Formula; Symmetry; System; Method; Remark; Result
orthorhombic Cs₂Pb₂Br₃I₃; Pmmm; -; PBE; doubtful: it includes the strain energy of another functional's geometry; ΔE_f -1.40 eV per atom
trigonal TaNbWC₃; P3m1; -; PET-OMAD-S (machine-learned potential); -; "G_Hill 134.6 GPa; Hill-averaged Young's modulus 352.8 GPa; c11 483.6 GPa; c12 199.7 GPa; c13 250.6 GPa; c33 426.5 GPa"
W2PtAl5; P4/mmm; -; PBEsol; -; average volume per atom 15.0 Å^3/atom
monoclinic Hf₃ZrC₂N₂; C2/m; -1.2% biaxial strain in the (001) plane; PBE; -; "longest Zr bond length in the first coordination shell 2.337 Å; strain perpendicular to the (001) plane 0.635 %"